- ScTi<sub>2</sub>InN (P4/mmm): r²SCAN electric field gradient V<sub>zz</sub> at Sc -4.98 ×10²¹ V/m², η of the EFG at Sc 0.00, absolute value of eQV_zz/h at the scandium nucleus 26.5 MHz, highest nuclear quadrupole resonance frequency of scandium 5.68 MHz, electric field gradient V<sub>zz</sub> at Ti -8.10 ×10²¹ V/m², η of the EFG at Ti 0.12
- SrMn<sub>4</sub>O<sub>8</sub> (C2/m): r2SCAN+U electric field gradient V<sub>zz</sub> at Sr -13.8 ×10²¹ V/m², η of the EFG at Sr 0.18, absolute value of eQV_zz/h at the strontium nucleus 102 MHz, highest nuclear quadrupole resonance frequency of strontium 16.9 MHz
- YCoB4 (I4/mmm): r²SCAN electric field gradient V<sub>zz</sub> at Co -4.42 ×10²¹ V/m², η of the EFG at Co 0.57, absolute value of eQV_zz/h at the cobalt nucleus 44.9 MHz, highest nuclear quadrupole resonance frequency of cobalt 9.30 MHz
- Sr2Zn4SnSi3 (P-4m2): r²SCAN electric field gradient V<sub>zz</sub> at Sr 2.61 ×10²¹ V/m², η of the EFG at Sr 0.03, absolute value of eQV_zz/h at the strontium nucleus 19.3 MHz, highest nuclear quadrupole resonance frequency of strontium 3.21 MHz, electric field gradient V<sub>zz</sub> at Sn -19.5 ×10²¹ V/m², η of the EFG at Sn 0.00